Computed values

Formula & Space group & Theory & Formation enthalpy [eV/atom] \\
\hline
ScZn₂SbS₆ & R3 & r2SCAN+rVV10 & -0.90 \\